formula & space group & case & functional & result \\
\hline
Zr2Ta3Ge4 & P21/c & (010) surface, 6.9 Å film & HSEsol & work function φ 3.73 eV \\
Cd$_3$Zn$_3$S$_4$Te$_2$ & Cm & neutral antisite Te on the Zn sublattice (Te$_{\mathrm{Zn}}$) (site 1 of 3), 36-atom supercell, elemental reference states & r2SCAN & formation energy 2.67 eV \\
Mg$_8$N$_4$HF$_3$ & R$\bar{3}$m & - & PBEsol & heat of formation -1.45 eV atom⁻¹ \\
La$_2$Ni$_3$Ga$_2$ & P2$_1$/m & - & r2SCAN & lattice constant a 4.101 angstrom; lattice parameter b 7.042 angstrom; lattice parameter c 9.228 angstrom \\
K2Cu3Ge5O14 & P-1 & neutral O vacancy (site 6 of 7), 48-atom cell & TM & total spin magnetic moment of the cell 6 μ_B; largest single-site spin moment (m$_{max}$) 0.648 μ_B \\
YInV2O8 & I-4m2 & (100) surface, 7.0 Å film & PET-MAD-S 1.6 (machine-learned potential) & surface formation energy 0.59 J/m2 \\
Ca$_2$IrGaO$_6$ & C2/m & - & r2SCAN & electronic density of states near the Fermi level (within about 0.4 eV) 0.320 states/eV per atom; spin polarisation near the Fermi level -81.38 %; largest single-site spin moment (m$_{max}$) 0.932 μ_B \\
Na2Li2ZrO4 & C2/m & - & MACE-MPA-0+D3(BJ) (machine-learned potential) & K$_0$ 70 GPa \\
Y$_3$Rh$_2$AuIn$_3$ & P31m & - & HSE06 & electronic density of states near the Fermi level (within about 0.4 eV) 0.521 states/eV per atom \\
(11$\bar{2}$0) AcCuTeO$_6$ surface & P312 & 10.4 Å thick film & PBEsol & surface formation energy 1.09 J/m2 \\
(001) TiMoAl$_4$ surface & Imma & 12.1 Å thick film & PBEsol & magnetization M 0.00 μ_B/atom \\
BeP2 & P21/c & (001) surface, 10.3 Å film & LDA & theoretical bandgap 0.41 eV \\